Computed values

We ran DFT (PBEsol) on orthorhombic Mg3Hf2ZrPd6 [Immm, #71] and found that its cell volume per atom is 17 Å3/atom. When orthorhombic HfZr2Rh6Ga3 [Immm, #71] is calculated with r2SCAN meta-GGA, the cell volume per atom is 15 Å3/atom.